Computed values

1. Cr_i in a-SiCN:H ([H] = 39 at.%), +1 charge state, Fermi level at the middle of the gap, averaged over supercells using the most stable site in each: r2SCAN+rVV10 on r2SCAN geometries (remark: not checked against measurements; the glass is a bond-switching model) solution energy with bulk chromium as the reference state 2.19 eV, solution energy referenced to the isolated Cr atom -1.56 eV